Simulation summary

| Formula | Symmetry | Functional | Remark | Result |
|---|---|---|---|---|
| CuGaAl | P4/nmm | PET-OMat-S (machine-learned potential) | - | GH 31.70 GPa; E_VRH 84.56 GPa; c11 131.8 GPa; c12 55.80 GPa; c13 67.47 GPa; c33 117.6 GPa |
| Ag3PdAu2Sn8 | Pm | PET-MAD-S 1.6 (machine-learned potential) | - | GH 18.23 GPa; E_VRH 50.16 GPa; highest Γ-point phonon frequency of the simulation cell 171.4 cm^-1; ΔH_mix relative to Pd2AuSn4 (R-3m) and Ag2AuSn4 (R-3m) 5.923 meV atom⁻¹; Poisson's ratio (Hill) 0.376; vL (polycrystal) 3.195 km s⁻¹ |
| CrAgSrSe3 | P21/m, monoclinic | PBEsol | - | GH 27.41 GPa; E_VRH 70.80 GPa; maximum spin magnetic moment on a single atom 2.910 μ_B; Poisson's ratio (Hill) 0.291 |
| Ir5Co3Rh | Imm2, orthorhombic | MACE-MPA-0 (machine-learned potential) | - | GH 169.5 GPa; E_VRH 427.8 GPa; highest Γ-point phonon frequency of the simulation cell 211.3 cm^-1; ΔH_mix relative to RhCo8 (I4/mmm) and RhIr8 (I4/mmm) 30.70 meV atom⁻¹; Poisson's ratio (Hill) 0.262; vL (polycrystal) 5.553 km s⁻¹ |
| Pd4Ni2Co6Fe3 | Cm, monoclinic | EAM (force field) | - | GH 51.10 GPa; E_VRH 138.6 GPa; highest Γ-point phonon frequency of the simulation cell 271.3 cm^-1; Poisson's ratio (Hill) 0.356; vL (polycrystal) 4.893 km s⁻¹; transverse elastic wave velocity in the polycrystal 2.316 km s⁻¹ |
| InPdBa | P213, cubic | PET-OMat-S (machine-learned potential) | - | GH 9.26 GPa; E_VRH 25.52 GPa; c11 47.20 GPa; c12 28.86 GPa; c44 9.32 GPa; Poisson's ratio (Hill) 0.378 |
| AlRh2Ta | P4/mmm, tetragonal | PET-OMAD-S (machine-learned potential) | - | GH 102.6 GPa; E_VRH 265.6 GPa; c11 365.6 GPa; c12 119.9 GPa; c13 159.9 GPa; c33 319.7 GPa |
| InGaSe3 | P21/m | PET-OMAD-S+D3(BJ) (machine-learned potential) | - | GH 12.51 GPa; E_VRH 33.26 GPa; Poisson's ratio (Hill) 0.329 |
| V2MgCl6 | C2/m, monoclinic | rVV10 | not the ground state | GH 14.76 GPa; E_VRH 37.57 GPa; maximum spin magnetic moment on a single atom 2.581 μ_B; Poisson's ratio (Hill) 0.273 |
| Hg3BeS4 | I-42m, tetragonal | PET-OMat-S (machine-learned potential) | - | GH 24.09 GPa; E_VRH 63.51 GPa; c11 78.57 GPa; c12 47.50 GPa; c13 48.60 GPa; c33 77.09 GPa |
| Ni4CaSi2 | I4/mcm, tetragonal | PET-OMat-S (machine-learned potential) | - | GH 37.89 GPa; E_VRH 104.5 GPa; c11 226.7 GPa; c12 84.00 GPa; c13 100.5 GPa; c33 284.8 GPa |
| W4S4Te3Se | Cm, monoclinic | PET-MAD-S 1.6+D3(BJ) (machine-learned potential) | - | GH 33.02 GPa; E_VRH 82.53 GPa; highest Γ-point phonon frequency of the simulation cell 412.0 cm^-1; ΔH_mix relative to WSSe (P-6m2) and WSTe (P-6m2) 2.409 meV atom⁻¹; Poisson's ratio (Hill) 0.250 |
| IrSr | Pnma, orthorhombic | PET-OMat-S (machine-learned potential) | - | GH 21.75 GPa; E_VRH 57.93 GPa; highest Γ-point phonon frequency of the simulation cell 259.8 cm^-1; Poisson's ratio (Hill) 0.332; vL (polycrystal) 3.253 km s⁻¹; transverse elastic wave velocity in the polycrystal 1.632 km s⁻¹ |
| ordered LaAs0.8Sb0.2 | C2/m, monoclinic | MACE-MPA-0 (machine-learned potential) | - | GH 39.52 GPa; E_VRH 96.84 GPa; highest Γ-point phonon frequency of the simulation cell 155.8 cm^-1; Poisson's ratio (Hill) 0.225; vL (polycrystal) 4.308 km s⁻¹; transverse elastic wave velocity in the polycrystal 2.566 km s⁻¹ |
| Cd3BeMg2Te6 | P3m1, trigonal | PET-OMat-S (machine-learned potential) | - | GH 13.32 GPa; E_VRH 35.63 GPa; c11 54.42 GPa; c12 27.44 GPa; c13 24.60 GPa; c33 67.77 GPa |
| Mg2Hg2Pb3GeAs8 | C2 | PET-OMat-S (machine-learned potential) | - | GH 18.01 GPa; E_VRH 47.47 GPa; highest Γ-point phonon frequency of the simulation cell 275.4 cm^-1; ΔH_mix relative to MgHgPb2As4 (I-4) and MgHgGe2As4 (I-4) 5.428 meV atom⁻¹; Poisson's ratio (Hill) 0.318; vL (polycrystal) 3.324 km s⁻¹ |
| Zr2Si2TeSe | P4mm, tetragonal | PET-OMat-S (machine-learned potential) | - | GH 44.30 GPa; E_VRH 103.7 GPa; c11 171.9 GPa; c12 30.28 GPa; c13 30.88 GPa; c33 43.06 GPa |
| Lu3Li3Se5S | Cm, monoclinic | PET-MAD-S 1.6 (machine-learned potential) | - | GH 31.51 GPa; E_VRH 76.98 GPa; highest Γ-point phonon frequency of the simulation cell 266.8 cm^-1; ΔH_mix relative to LiLuS2 (R-3m) and LiLuSe2 (R-3m) 3.148 meV atom⁻¹; Poisson's ratio (Hill) 0.222; vL (polycrystal) 3.757 km s⁻¹ |
| K2AgAuSe2 | Amm2 | r2SCAN | - | GH 17.41 GPa; E_VRH 44.56 GPa; Poisson's ratio (Hill) 0.279; vL (polycrystal) 3.219 km s⁻¹; transverse elastic wave velocity in the polycrystal 1.781 km s⁻¹; θD from elastic constants 196.3 K |
| AgCuSiSSe2 | P21, monoclinic | PET-OMAD-S (machine-learned potential) | - | GH 19.48 GPa; E_VRH 53.04 GPa; highest Γ-point phonon frequency of the simulation cell 439.4 cm^-1; ΔH_mix relative to Cu2SiSSe2 (Cmc21) and Ag2SiSSe2 (Cmc21) 4.662 meV atom⁻¹; Poisson's ratio (Hill) 0.361; vL (polycrystal) 4.152 km s⁻¹ |
| Al2AuTi3 | Cmmm, orthorhombic | EAM (force field) | - | GH 21.44 GPa; E_VRH 58.96 GPa; Poisson's ratio (Hill) 0.375; vL (polycrystal) 4.159 km s⁻¹; transverse elastic wave velocity in the polycrystal 1.861 km s⁻¹; θD from elastic constants 240.1 K |
| ScY2Mg3 | P4/mmm, tetragonal | PET-OMAD-S (machine-learned potential) | - | GH 22.08 GPa; E_VRH 56.47 GPa; c11 53.20 GPa; c12 36.86 GPa; c13 37.49 GPa; c33 53.01 GPa |
| PdP2S6 | C2 | PET-MAD-S 1.6+D3(BJ) (machine-learned potential) | - | GH 18.84 GPa; E_VRH 47.13 GPa; Poisson's ratio (Hill) 0.251 |
| Sn4AuSb3 | Pmn21, orthorhombic | PET-MAD-S 1.6 (machine-learned potential) | - | GH 8.03 GPa; E_VRH 22.54 GPa; Poisson's ratio (Hill) 0.404; vL (polycrystal) 2.857 km s⁻¹; transverse elastic wave velocity in the polycrystal 1.149 km s⁻¹; θD from elastic constants 118.0 K |
| Ag3Rb2KO6 | P2/m, monoclinic | SevenNet-l3i5 (machine-learned potential) | - | GH 16.30 GPa; E_VRH 42.84 GPa; highest Γ-point phonon frequency of the simulation cell 515.5 cm^-1; ΔH_mix relative to RbAgO2 (Pmmm) and KAgO2 (Pmmm) 1.380 meV atom⁻¹; Poisson's ratio (Hill) 0.314; vL (polycrystal) 3.548 km s⁻¹ |
| Al6GaN7 | Imm2, orthorhombic | PBEsol | - | GH 117.4 GPa; E_VRH 294.5 GPa; Poisson's ratio (Hill) 0.255; calculated Vickers hardness (empirical relation) 17.72 GPa |
| Ca2WO5 | C2 | r2SCAN | - | GH 29.73 GPa; E_VRH 80.04 GPa; Poisson's ratio (Hill) 0.346; vL (polycrystal) 5.174 km s⁻¹; transverse elastic wave velocity in the polycrystal 2.512 km s⁻¹; θD from elastic constants 339.6 K |
| Mg5SrSe2S4 | C2, monoclinic | PET-OMAD-S (machine-learned potential) | - | GH 41.76 GPa; E_VRH 103.2 GPa; highest Γ-point phonon frequency of the simulation cell 325.2 cm^-1; ΔH_mix relative to SrMg5Se6 (C2/m) and SrMg5S6 (C2/m) 9.986 meV atom⁻¹; Poisson's ratio (Hill) 0.235; vL (polycrystal) 5.904 km s⁻¹ |
| ordered Cs0.2Rb0.8Br | Immm, orthorhombic | PBEsol | - | GH 6.60 GPa; E_VRH 17.03 GPa; Poisson's ratio (Hill) 0.290; vL (polycrystal) 2.523 km s⁻¹; transverse elastic wave velocity in the polycrystal 1.372 km s⁻¹ |
| CrAlLa6O2 | Fm-3m, cubic | MACE-MPA-0 (machine-learned potential) | - | GH 28.89 GPa; E_VRH 74.71 GPa; highest Γ-point phonon frequency of the simulation cell 275.3 cm^-1; ΔH_mix relative to La3AlO (Pm-3m) and La3CrO (Pm-3m) 1.920 meV atom⁻¹; Poisson's ratio (Hill) 0.293; vL (polycrystal) 4.039 km s⁻¹ |
| HgTl4S2 | P-1 | PBEsol | doubtful: it relaxed to a cell whose proportions differ from the given one's by over 8% | GH 6.30 GPa; E_VRH 16.29 GPa; Poisson's ratio (Hill) 0.293; vL (polycrystal) 1.600 km s⁻¹; transverse elastic wave velocity in the polycrystal 0.866 km s⁻¹; θD from elastic constants 92.01 K |
| V2MgO6 | C2/m, monoclinic | PBEsol | doubtful: this method may have relaxed the cell to another structure than the given one | GH 26.98 GPa; E_VRH 65.66 GPa |